r2SCAN with HSE06 band edges gives Eu on Zn's site in Mg2ZnS3 (Cc) a no. of unpaired electrons for defect charge +1 of 6 and a no. of unpaired electrons for defect charge 0 of 7.

r2SCAN with HSE06 band edges predicts that a substitutional K impurity at the Ba site (KBa) in Bi2BaB4O10 (P2_1/c, monoclinic) (remark: further charges may be stable) has a no. of unpaired electrons for defect charge 0 of 1 and a no. of unpaired electrons for defect charge -1 of 0.00.

r2SCAN with HSE06 band edges gives a substitutional vanadium impurity at the Y site in YSi3N5 (P2_12_12_1, orthorhombic) (remark: further charges may be stable) a no. of unpaired electrons for defect charge +2 of 2, a no. of unpaired electrons for defect charge +1 of 1, a no. of unpaired electrons for defect charge 0 of 2, a no. of unpaired electrons for defect charge -1 of 3 and a no. of unpaired electrons for defect charge -2 of 4.

r2SCAN with HSE06 band edges gives N on S's site in MgAl2S4 (Pnma) (site 4c at 0.42 0.25 0.29) (remark: further charges may be stable) a no. of unpaired electrons for defect charge 0 of 1 and a no. of unpaired electrons for defect charge -1 of 0.00.